{"formula": "Ba2InO3Br", "sg": "#129", "case": "+1% (001) biaxial strain", "xc": "r2SCAN meta-GGA", "E(ε) − E(0) [meV/atom]": 1.827, "avg. in-plane stress (+ = tension) [GPa]": 1.430}
{"formula": "wurtzite CdS", "case": "ε_[11-20] = +1%, uniaxial", "xc": "r2SCAN meta-GGA", "E(ε) − E(0) [meV/atom]": 0.313, "stress along the uniaxial loading direction (positive for tension) [GPa]": 0.476}
{"formula": "cubic BAs", "case": "-1% (110) biaxial strain", "xc": "GFN1-xTB (tight binding)", "E(ε) − E(0) [meV/atom]": 3.201, "avg. in-plane stress (+ = tension) [GPa]": -3.976}
{"formula": "MgCd3SeTe3", "sg": "Pmm2", "case": "-1% uniaxial strain along [010]", "xc": "optPBE-vdW", "E(ε) − E(0) [meV/atom]": 0.444, "stress along the uniaxial loading direction (positive for tension) [GPa]": -0.374}
{"formula": "In4GaAs3Sb2", "sg": "#160", "case": "+1% (11-20) biaxial strain", "xc": "r2SCAN meta-GGA", "E(ε) − E(0) [meV/atom]": 1.663, "avg. in-plane stress (+ = tension) [GPa]": 0.939}
{"formula": "CuF3", "sg": "#167", "case": "+1.2% (10-10) biaxial strain", "xc": "PET-OMAD-S+D3(BJ) (machine-learned potential)", "E(ε) − E(0) [meV/atom]": 1.285, "avg. in-plane stress (+ = tension) [GPa]": 1.418}
{"formula": "Nb2CuCS2", "sg": "#156", "case": "-0.5% (11-20) biaxial strain", "xc": "PET-OMat-S (machine-learned potential)", "E(ε) − E(0) [meV/atom]": 0.686, "avg. in-plane stress (+ = tension) [GPa]": -1.438}
{"formula": "ZrSn2S3Se3", "sg": "#156", "case": "-0.5% (0001) biaxial strain", "xc": "rVV10", "E(ε) − E(0) [meV/atom]": 0.501, "avg. in-plane stress (+ = tension) [GPa]": -0.642}
{"formula": "zinc blende GaN", "case": "+3% (110) biaxial strain, out-of-plane dimension fixed", "xc": "GFN1-xTB (tight binding)", "E(ε) − E(0) [meV/atom]": 15.83, "avg. in-plane stress (+ = tension) [GPa]": 6.085}
{"formula": "HgZn3STe3", "sg": "#156", "case": "+2.4% (10-10) biaxial strain, out-of-plane dimension fixed", "xc": "MACE-MPA-0 (machine-learned potential)", "E(ε) − E(0) [meV/atom]": 10.01, "avg. in-plane stress (+ = tension) [GPa]": 2.167}
{"formula": "ceria (CeO2)", "case": "+2% (001) biaxial strain", "xc": "GGA-PBEsol", "E(ε) − E(0) [meV/atom]": 11.97, "avg. in-plane stress (+ = tension) [GPa]": 7.563}
{"formula": "rutile RuO2", "case": "strained +1.8% in shear between [110] and [001]", "xc": "GFN1-xTB (tight binding)", "E(ε) − E(0) [meV/atom]": 0.801, "τ [GPa]": 1.328}